Simulation summary

formula & symmetry & case & functional & remark & surface energy [J/m²] & expt. \\
\hline
Cs$_{24}$Sn$_7$As$_2$Te$_{23}$(201) slab & No. 1 & - & r2SCAN & may be polar & 0.21 & - \\
Gd3TiO5N & Cmc21 & (110) surface & r2SCAN & - & 1.05 & - \\
Zn3(BO3)2 & R-3c & (01-12) surface & r2SCAN & - & 0.60 & - \\
CaRh2Si2 & I4/mmm & (104) surface & r2SCAN & - & 1.46 & - \\
ZnBe$_2$Te$_3$(33-1) slab & No. 9 & - & r2SCAN & - & 0.39 & - \\
W$_2$GaGeSi$_2$(001) slab & No. 39 & - & r2SCAN & - & 1.97 & - \\
CuGaBPO$_6$(010) slab & No. 9 & - & r2SCAN & - & 0.54 & - \\
GeSiB5 & C2 & (100) surface & PBEsol & - & 2.22 & - \\
CaRu$_2$B$_2$(111) slab & No. 70 & - & r2SCAN & - & 1.50 & - \\
BiCdO$_2$Cl(100) slab & No. 99 & - & r2SCAN+rVV10 & perhaps lowered by a distortion & 0.70 & - \\
β-Li$_3$VO$_4$(230) slab & - & - & r2SCAN & - & 0.56 & - \\
La$_3$BC$_2$N(010) slab & No. 63 & - & PBEsol & - & 0.79 & - \\
La$_2$Ni$_3$Ge$_5$(101) slab & No. 72 & spin-restricted & r2SCAN & - & 1.09 & - \\
MgBe4Se5 & I-4 & (132) surface & r2SCAN+rVV10 & - & 0.65 & - \\
BeGeN$_2$(320) slab & No. 33 & - & r2SCAN & may be polar & 2.36 & - \\
Na$_2$Pd$_9$Hg(113) slab & No. 123 & - & r2SCAN & - & 0.99 & - \\
Li$_{16}$Zn$_8$Al$_{16}$Se$_{39}$(101) slab & No. 1 & - & r2SCAN+rVV10 & - & 0.70 & - \\
Ta3Co2Sb2 & I4/mmm & (001) surface & r2SCAN & - & 0.05 & - \\
C$_{49}$O(11-20) slab & No. 160 & - & r2SCAN & - & 4.04 & - \\
TlLaW2O8 & I-4 & (101) surface & r2SCAN & - & 0.51 & - \\
LiMg2Hf2TaN6 & Fddd & (301) surface & r2SCAN & - & 1.28 & - \\
Ba$_4$P$_2$S(100) slab & No. 9 & - & r2SCAN+rVV10 & may be polar & 0.75 & - \\
MgTa$_4$C$_5$(001) slab & No. 87 & - & r2SCAN & - & 1.55 & - \\
MgSiO$_3$ post-perovskite(001) slab & No. 63 & - & r2SCAN & - & 1.17 & - \\
Fe$_2$O$_3$(101) slab & No. 60 & - & r2SCAN & - & 0.90 & Fe2O3 (R-3c): mean surface energy 1.357 J/m² \\
Rh$_4$Pd$_3$(0001) slab & No. 166 & - & PBEsol & - & 1.59 & - \\
Ni$_{45}$IrTe$_{32}$(001) slab & No. 6 & - & r2SCAN & - & 0.26 & - \\
CoGa$_3$(101) slab & No. 136 & spin-restricted & r2SCAN+rVV10 & - & 1.44 & - \\
CaNdSc$_4$O$_8$(10-1) slab & No. 14 & - & r2SCAN & - & 1.16 & - \\
Cu$_3$In$_5$Sb$_2$S$_6$(110) slab & No. 217 & - & r2SCAN & - & 0.39 & - \\
Nb$_2$Se$_9$(01-1) slab & No. 2 & - & r2SCAN+rVV10 & - & 0.16 & - \\
Ag$_{15}$Cd$_8$ZnAlGe$_7$Se$_{32}$(011) slab & No. 1 & - & r2SCAN & - & 0.35 & - \\